amorphous In-Ga-Zn oxide (In:Ga:Zn = 5:1:3), O atom (neighbours Ga at 1.89 Å (which has 5 O), In at 2.11 Å (4 O), In at 2.42 Å (6 O), In at 2.61 Å (6 O); 2.82 Å from the defect) at an O vacancy with one H 2.5 Å away (charge -1; as H on metal; the missing O was bonded to 2 In, 1 Ga and 1 Zn; the metals nearest to the vacant site are In at 1.8 Å, In at 1.9 Å, In at 2.7 Å, In at 3.3 Å and Ga at 3.6 Å) by HSE06 on r²SCAN geometries (remark: such values missed their lab check; a learned potential made the glass; it may ionize in a larger cell; metals trap two of the electrons, and in HSE06 such forms are almost never as stable as charge +1) => nuclear quadrupole coupling constant C_Q of ¹⁷O -2.64 MHz, electric field gradient asymmetry parameter 0.67
amorphous 3:2:1 indium-gallium-zinc oxide, O atom (bonded to 2 Ga and 1 Zn; 2.52 Å from the defect) at an O vacancy (charge +2; the missing O was bonded to 1 Ga and 3 Zn; nearest metals Zn at 2.4 Å, Zn at 2.5 Å, Zn at 2.6 Å, Ga at 2.7 Å and In at 3.1 Å) by HSE06 on r²SCAN geometries (remark: such values missed their lab check; a learned potential made the glass) => nuclear quadrupole coupling constant C_Q of ¹⁷O 5.49 MHz
a-InZnO (In:Zn = 5:1), O atom (bonded to 4 In; 2.87 Å from the defect) at an O vacancy (charge 0; the missing O was bonded to 3 In; nearest metals In at 1.5 Å, In at 1.9 Å, In at 2.7 Å, In at 2.8 Å and Zn at 2.9 Å) by LAK on r²SCAN geometries (remark: such values missed their lab check; a learned potential made the glass) => nuclear quadrupole coupling constant C_Q of ¹⁷O 2.09 MHz
a-InGaO (In:Ga = 3:1), O atom (bonded to 3 In and 1 Ga; 2.98 Å from the defect) at an O vacancy holding one H (charge -1; as H on metal; the missing O was bonded to 2 In and 2 Ga; nearest metals Ga at 1.8 Å, In at 2.3 Å, In at 2.6 Å, Ga at 3.4 Å and Ga at 3.5 Å) by LAK on r²SCAN geometries (remark: such values missed their lab check; a learned potential made the glass; the structure isn't a minimum in HSE06; it may ionize in a larger cell; metals trap two of the electrons, and in HSE06 such forms are almost never as stable as charge +1; includes a lasting rearrangement of the glass) => nuclear quadrupole coupling constant C_Q of ¹⁷O -3.07 MHz